Calculated properties

(CH3)2AlCl adsorbed on unterminated Ag(111), molecular adsorbate, areal density 0.87 nm⁻²; rev-vdW-DF2; length of the shortest adsorbate-to-surface Cl-Ag bond 2.71 Å